Crystal	Symmetry	Functional	Permittivity at 633 nm (ε1)	Permittivity at 633 nm (ε2)
AgPdLa₂As₂O₂	P4̄m2, no. 115	r²SCAN	8.0	1.2
ordered BaGe₀.₅Si₀.₅	Amm2, no. 38	r²SCAN	8.5	11
Al₃Mo₂Ti₄	C2/m, no. 12	r²SCAN	0.17	27
SrAgBi	P63/mmc	r2SCAN+rVV10	27	9.8